Computed values

Task: estimate the RPBE on rescaled r2SCAN geometries result for a self-supporting film (orientation (111), thickness 1.24 nm) of TiSi2 (titanium silicide) [Fddd] (a<b<c axis convention, 20 atomic layers, both sides ending in Si with the cut 0.28 Å above the next Si layer, ordered layer of adsorbed N (4.4 atoms/nm²) on the top surface).
Answer: density of states at the Fermi level (per atom of the conductor) 0.459 states/(eV atom)